DFT results

BiAuOS [C2/m]; r2SCAN; cell volume per atom: 19 Å³/atom
Ca2Mn2Zn15 [R-3m]; r2SCAN; average Ca Bader charge: 1.36 e; average Mn Bader charge: 0.34 e; average Zn Bader charge: -0.23 e